Calculated properties

According to HSE06, a (010)-oriented surface of iridium manganese telluride Ir2MnTe6 (C2/m) (7.9 Å film) has a theoretical bandgap of 0.00 eV.

According to PBEsol, ordered Sn0.4Ge0.2Si0.4 (C2/m) has a DOS within ~0.2 eV of E_F of 0.057 states/eV per atom, an arithmetic mean of the Voigt and Reuss shear moduli of 37.33 GPa, a Hill-averaged Young's modulus of 93.18 GPa, a ν_VRH of 0.248, an empirically estimated Vickers hardness of 5.637 GPa and a polycrystalline longitudinal sound velocity of 4.862 km/s.

At the mTASK level, a 2D sheet of AsClSe (P3m1) (1 layer) shows a direction-averaged hole mass m_h (harmonic mean) of 0.825 m0.

At the HSE12s level, a 2D sheet of yttrium iodide (YI3) (R-3) (1 layer) shows a theoretical bandgap of 4.08 eV.

According to PBEsol, a Pb substitutional on Zr (Pb_Zr) (site 2 of 2) in strontium hafnium zirconium nitride SrHfZr2N4 (R3m) (1 in 8) has a ΔE_sub of 6.83 eV.

At the HSE06 level, a (110)-oriented surface of ordered IrIn0.2Ga0.8 (P4/mmm) (6.3 Å film) shows a WF of 4.94 eV.

At the MACE-MPA-0 (machine-learned potential) level, a Sb substitutional on Bi (Sb_Bi) in Au-Sn-Bi compound Au6Sn2Bi (C2/c) (1 in 4) shows a ΔE_sub of 0.10 eV.

At the optB88-vdW level, the Mo-Rh-Co compound Mo2RhCo (Pmmm) shows a mean atomic volume of 13.9 Å³/atom.

According to r2SCAN, the (11-20) surface of Ba2PdSe (R-3m) (9.1 Å film) has an electron affinity χ of 2.26 eV.

According to PBEsol, a (100)-oriented surface of AsSTh (P4/nmm) (6.0 Å film) has a DOS within ~0.2 eV of E_F of 0.388 states/eV per atom.

At the SevenNet-0 (machine-learned potential) level, a Cd substitutional on Nb (Cd_Nb) in L12 NbRu3 (1 in 8) shows a ΔE_sub of 2.05 eV.

At the HSE06 level, HgI2Pb2S2 (C2/m) shows a cell length a of 14.12 Å, a b-axis lattice constant of 4.468 Å, a lattice constant c of 9.514 Å, a ρ_calc of 6.482 g/cm³, a mean nearest-neighbour (NN) spacing of 2.751 Å and a conventional unit cell angle β of 127.2 deg.